Calculations on the (10-11) surface plane of YPdSn (P-62m) with r2SCAN yield a surface energy σ of 1.2 J/m^2.